DFT results

- Y2HfN3 [I4/mmm], neutral Hf vacancy, 30-atom cell: DFT (r2SCAN) mean density of states in a window of roughly ±0.4 eV centred on E$_{F}$ 0.103 states/eV per atom
- lanthanum rhodium gallium silicide (La$_{2}$Rh$_{3}$GaSi$_{4}$) [P-4m2], neutral Rh vacancy (4-fold site), 30-atom simulation cell: DFT (PBEsol) mean density of states in a window of roughly ±0.4 eV centred on E$_{F}$ 0.482 states/eV per atom
- intermetallic Ti$_{5}$TaIn$_{4}$ [P4/mmm], neutral C at an interstitial site, 40-atom simulation cell: r2SCAN+SOC mean density of states in a window of roughly ±0.4 eV centred on E$_{F}$ 0.797 states/eV per atom
- intermetallic NbRh$_{3}$ [Pm-3m], Al at the Rh position, doped with 16.7% aluminum: DFT-LDA mean density of states in a window of roughly ±0.4 eV centred on E$_{F}$ 0.667 states/eV per atom